First-principles data

| Formula | Space group | Case | Method | Surface formation energy [J/m²] |
|---|---|---|---|---|
| Ba3 La1 O4 | R-3m | (01-15) surface | DFT (r2SCAN) | 0.47 |
| Pt2 Si1 Tm1 | Pnma | (211) surface | DFT (r2SCAN) | 1.51 |